Calculated properties

[DFT-r2SCAN] Sn4P3 (space group R-3m): states at the Fermi level = 0.24 per eV per atom
[DFT-r2SCAN] orthorhombic CaYAuSi3 (space group Fmmm): states at the Fermi level = 0.38 per eV per atom
[DFT-r2SCAN] monoclinic Sc2CuGe2 (space group C2/m): states at the Fermi level = 0.47 per eV per atom
[DFT-r2SCAN] monoclinic La3Cu2Ga4 (space group Cm): states at the Fermi level = 0.47 per eV per atom
[DFT-r2SCAN] monoclinic Y5Sc (space group Cm): states at the Fermi level = 0.86 per eV per atom
[DFT-r2SCAN] cubic MnInCr4Se8 (space group F-43m): states at the Fermi level = 0.39 per eV per atom
[DFT-r2SCAN] Ca2Mg3Si4 (space group C2/m): states at the Fermi level = 0.28 per eV per atom
[DFT-r2SCAN] BaIrAl4 (space group Pmma): states at the Fermi level = 0.35 per eV per atom
[DFT-r2SCAN] tetragonal ordered EuNi2Ge0.5Si1.5 (space group P4mm): states at the Fermi level = 0.89 per eV per atom
[DFT-r2SCAN] monoclinic Hf2Mo2C3 (space group C2/m): states at the Fermi level = 0.39 per eV per atom
[DFT-r2SCAN] tetragonal Hf4MnRu3 (space group P4/mmm): states at the Fermi level = 0.42 per eV per atom
[DFT-r2SCAN] hexagonal Sc5Pb3 (space group P63/mcm): states at the Fermi level = 0.57 per eV per atom
[DFT-r2SCAN] cubic Mn2PtZn (space group F-43m): states at the Fermi level = 0.57 per eV per atom
[DFT-r2SCAN] monoclinic ZrSiSb2 (space group Pm): states at the Fermi level = 0.046 per eV per atom
[DFT-r2SCAN] Sr2NiPdN (space group P4/mmm): states at the Fermi level = 0.37 per eV per atom
[DFT-r2SCAN] Ba3Ni2Ga9 (space group Immm): states at the Fermi level = 0.39 per eV per atom